First-principles data

## CuCo2CrO4 (C2/m)
r²SCAN results
net moment: 0.56 μB/atom

## Tl₃Pu (Pm3̄m, cubic), ε_biax = +3% in the (111) plane
TM results
net moment: 0.00 μB/atom

## Sr2FeCuO4 (C2/m), at 4.5 GPa
PBE0 results
net moment: 0.00 μB/atom

## Co₃Si (Pm3̄m, cubic), magnetic ordering: ferromagnetic
optB86b-vdW results
net moment: 0.25 μB/atom

## CrK₃O₈ (I4̄2m, tetragonal)
HSE results
net moment: 0.08 μB/atom

## MnCd₄S₄Se (I4̄, tetragonal), ferromagnetic (001) sheets with alternating magnetization
N12 results
net moment: 0.00 μB/atom

## Eu₂H₃Cl (P3̄m1, trigonal), ε_biax = +1.6% in the (0001) plane
DFT-LDA results
net moment: 2.33 μB/atom

## VBr₂I (Ama2, orthorhombic), spiral order, spins rotating in 90° steps
DFT-LDA results
net moment: 0.00 μB/atom

## Pd₆Co₂FeMn (P2₁/m, monoclinic), lattice fixed to that of MnFeCo₂Ni₆
r²SCAN results
net moment: 1.24 μB/atom

## CrPSiO (Pmc2₁, orthorhombic), ↑↓↑↓ spin order
HSE results
net moment: 0.00 μB/atom

## Pd₆RhMn (Fmmm, orthorhombic), lattice fixed to that of MnRhNi₆
GGA-PBEsol results
net moment: 0.35 μB/atom

## MnCuBaS₃ (P2₁/m, monoclinic)
GGA-PBEsol results
net moment: 0.66 μB/atom

## GaCo₆Mn₅ (Cmmm, orthorhombic)
r²SCAN results
net moment: 1.67 μB/atom

## CrRb₂Cl₂Br₂ (I4/mmm, tetragonal), ferromagnetic (110) sheets with alternating magnetization
GGA-PBEsol results
net moment: 0.00 μB/atom

## MnSbS₂Br (C2/m, monoclinic), ε_biax = -3% in the (001) plane
r2SCAN+rVV10 results
net moment: 1.00 μB/atom

## FeSrBa₂O₆ (Fm3̄m, cubic)
MS-PBEl results
net moment: 0.40 μB/atom

## AgCo₃Ti₈ (P4/mmm, tetragonal)
r²SCAN results
net moment: 0.14 μB/atom

## Ir₃FeTa₄ (I4/mmm, tetragonal), lattice fixed to that of Hf₄FeIr₃
HSE results
net moment: 0.27 μB/atom

## Fe₁₇Lu₂ (R3̄m, rhombohedral)
GGA-PBEsol results
net moment: 1.60 μB/atom
measured: Fe17Lu2 (Th2Ni17 type, P63/mmc): saturation moment per atom 1.83 μB (4.2 K)

## Co4Rh5Zn (P4/mmm)
BEEF-vdW results
net moment: 0.94 μB/atom

## Pd₆MnTa (P4/mmm, tetragonal), at p = 10 GPa
GGA-PBEsol results
net moment: 0.56 μB/atom

## Al₂NiRh₄Cr (P4/mmm, tetragonal), lattice fixed to that of CrRh₄NiGa₂
GGA-PBEsol results
remark: doubtful
net moment: 0.30 μB/atom

## tau-manganese aluminum (P4/mmm, tetragonal)
r²SCAN results
net moment: 1.35 μB/atom

## Co₂Ti (I4₁/amd, tetragonal)
DFT-LDA results
remark: doubtful
net moment: 0.00 μB/atom

## Au₂Pd₆Cr (C2/m, monoclinic)
SOGGA results
remark: not the ground state
net moment: 0.36 μB/atom

## Cr₂Ti₃C₂N₃ (I4mm, tetragonal)
MS1 results
net moment: 0.51 μB/atom

## Ag₅Ti (P4/mmm, tetragonal)
HSE results
net moment: 0.25 μB/atom

## CuNa₂SbS₄ (Pmm2, orthorhombic)
r²SCAN results
net moment: 0.12 μB/atom

## MnB₄ (manganese tetraboride) (Pnnm, orthorhombic), uniaxial [100] strain of +2.25%
AM05 results
net moment: 0.10 μB/atom

## Mn2Co3Si (P63/mmc)
SOGGA results
net moment: 1.53 μB/atom

## Cu2MnSiS3Se (Cm), at 2.5 GPa
rSCAN results
net moment: 0.62 μB/atom

## Au₂Ti (I4/mmm, tetragonal), ε_biax = -1.5% in the (110) plane
SOGGA results
net moment: 0.07 μB/atom